First-principles data

[RPA@PBEsol] VRu₃ in I4/mmm, #139 (remark: doubtful: it includes the strain energy of another functional's geometry): energy of formation = -0.07 eV/atom
[PBEsol] CaZr₄N₅ in I4/m, #87: calculated band gap = 0.00 eV
[PBEsol] Mg₂RuPdZn in Imm2, #44: density of states within about 0.2 eV of the Fermi level = 0.366 states/eV per atom
[PBEsol] ZrTi3Co2Pb2 in Pm: density of states within about 0.2 eV of the Fermi level = 0.884 states/eV per atom
[PET-MAD-S 1.6 (machine-learned potential)] Zr5Sn4 in P63/mcm: volume = 22.3 Å³/atom
[SevenNet-l3i5+D3(BJ) (machine-learned potential)] Si₅GeN₈ in Cc, #9: energy of formation = -1.07 eV/atom
[r2SCAN] ScMn₃Au₁₂ in P4/mmm, #123 (remark: not the ground state; doubtful: it includes the strain energy of another functional's geometry): energy of formation = -0.26 eV/atom
[PBEsol] BaSrRhH5 in Imm2, +1.2% uniaxial strain along [100]: energy relative to the unstrained cell = 0.165 meV/atom, uniaxial stress, positive in tension = 0.550 GPa
[r2SCAN] ZrMnGe in P6̄2m, #189: calculated band gap = 0.00 eV
[PBEsol] VMnPt4Al2 in P4mm, +2.25% shear strain between [100] and [001]: net moment = 0.00 μB/atom
[r2SCAN] Cs₃K₂AuAs₂ in R3̄m, #166: energy of formation = -0.56 eV/atom
[MS-PBEl] KCdFBrCl in Cm (remark: doubtful: it includes the strain energy of another functional's geometry): energy of formation = -1.67 eV/atom
[HSE06] NaCu₂VS₄ in P4̄2m, #111, -1.2% [110] uniaxial strain (remark: doubtful): mean electron mass = 2.90 m_e
[TM] CrCdO₂ in R3̄m, #166 (remark: doubtful: it includes the strain energy of another functional's geometry): energy of formation = -1.54 eV/atom
[HSE06] Fe₂IrZn in Cmmm, #65, up-up-down magnetic order: net moment = 0.57 μB/atom
[MACE-MPA-0 (machine-learned potential)] Cd₂As₂O₇ in P1̄, #2: lowest optical phonon at the zone centre (negative if imaginary) = 21.57 cm⁻¹
[HSE06@PBE] GaAl2Sb3 in P3m1: calculated smallest direct gap = 1.133 eV
[PBEsol] MnCo in Pm3̄m, #221: volume = 11.1 Å³/atom
[r²SCANh] MgLiCuSnSTe₃ in P1, #1: onset of strong absorption (10 per μm) = 2.020 eV, reflectance at 589 nm = 29.93 %, refractive index at 589 nm = 3.281, extinction coefficient at 589 nm = 0.634, refractive index at 193 nm = 2.329, extinction coefficient at 193 nm = 2.031
[r2SCAN] Sc₅MnPd₄ in P4/mmm, #123, ferromagnetic (110) planes stacked antiferromagnetically: density of states within about 0.4 eV of the Fermi level = 0.756 states/eV per atom
[HSE06] MgHfTiAg in P4mm: density of states within about 0.2 eV of the Fermi level = 0.267 states/eV per atom, mean Fermi velocity = 5.930 10⁵ m/s
[vdW-DF2] LaHAt₂ in R3m, #160, using the LaFAt₂ cell parameters: elastic constant C33 = 18.10 GPa, elastic constant C44 = 3.38 GPa, Poisson's ratio (Hill average) = 0.270
[HSE06] Ca₄As₂BrI in R3̄m, #166: calculated band gap = 2.25 eV
[r²SCAN+D3(BJ)] In₂AlS₄ in I4̄, #82: density of states within about 0.2 eV of the Fermi level = 0.338 states/eV per atom